{"formula": "Zr3N", "sg": "R-3c", "case": "-2.25% isotropic strain within the (0001) plane", "xc": "PBEsol", "total density of states (TDOS) at EF [states/eV per atom]": 0.865, "strain energy per atom [meV/atom]": 14.51, "mean biaxial stress (tension positive) [GPa]": -5.877}
{"formula": "Eu3CeO4", "sg": "Amm2", "case": "under 15 GPa pressure", "xc": "r2SCAN", "total density of states (TDOS) at EF [states/eV per atom]": 0.502, "spin polarisation near the Fermi level [%]": 92.88, "maximum site-projected spin moment [μ_B]": 6.432}
{"formula": "nitinol", "sg": "P4/nmm", "case": "+3% isotropic strain within the (001) plane", "xc": "r2SCAN", "total density of states (TDOS) at EF [states/eV per atom]": 1.410, "average vF [10⁵ m/s]": 1.985}
{"formula": "PbSc2SnO6", "sg": "P4/mmm", "case": "using the PbTi2SnO6 cell parameters", "xc": "PBEsol", "total density of states (TDOS) at EF [states/eV per atom]": 0.506}
{"formula": "magnesium silicon phosphide", "sg": "R-3m", "xc": "revTPSS", "total density of states (TDOS) at EF [states/eV per atom]": 0.371, "average vF [10⁵ m/s]": 8.521}
{"formula": "HfTa3C4", "sg": "Pmmm", "xc": "optB88-vdW", "remark": "doubtful: the k-mesh, or the interpolation on it, may be too coarse", "total density of states (TDOS) at EF [states/eV per atom]": 0.336}
{"formula": "RuCoIrSi6", "sg": "I4mm", "xc": "PBEsol", "total density of states (TDOS) at EF [states/eV per atom]": 0.434}
{"formula": "TaWC2", "sg": "P3m1", "xc": "PBEsol", "total density of states (TDOS) at EF [states/eV per atom]": 0.591, "average vF [10⁵ m/s]": 3.693}
{"formula": "indium antimonide", "sg": "P63/mmc", "xc": "PBEsol", "total density of states (TDOS) at EF [states/eV per atom]": 0.524, "average vF [10⁵ m/s]": 8.866, "energy difference ΔE with respect to the zincblende phase [meV/atom]": 106.3}
{"formula": "MnFeCl4", "case": "sheet", "xc": "r2SCAN", "total density of states (TDOS) at EF [states/eV per atom]": 0.886, "spin polarisation near the Fermi level [%]": -100, "maximum site-projected spin moment [μ_B]": 4.401}
{"formula": "ordered Ge0.25Sn0.375Si0.375", "sg": "R3m", "xc": "PBE+D3(BJ)", "total density of states (TDOS) at EF [states/eV per atom]": 0.028}
{"formula": "ordered Hf0.25Zr0.75N", "sg": "P4/mmm", "case": "-2.4% isotropic strain within the (001) plane", "xc": "RPBE", "total density of states (TDOS) at EF [states/eV per atom]": 0.298}
{"formula": "NaCl-type cupric oxide", "xc": "PBE", "total density of states (TDOS) at EF [states/eV per atom]": 0.757, "average vF [10⁵ m/s]": 4.547}
{"formula": "WMn", "sg": "Cmmm", "case": "sheared by +1.12% between the [100] and [001] axes", "xc": "vdW-DF-cx", "total density of states (TDOS) at EF [states/eV per atom]": 0.845, "average vF [10⁵ m/s]": 4.517, "spin polarisation near the Fermi level [%]": 39.78, "maximum site-projected spin moment [μ_B]": 1.412, "strain energy per atom [meV/atom]": 0.690, "σ_shear [GPa]": 1.456}
{"formula": "BaPbO2S", "sg": "P4/mmm", "case": "under 10 GPa pressure", "xc": "r2SCAN", "total density of states (TDOS) at EF [states/eV per atom]": 0.209}
{"formula": "Pd", "sg": "Fm-3m", "xc": "WC", "total density of states (TDOS) at EF [states/eV per atom]": 2.625, "average vF [10⁵ m/s]": 2.489}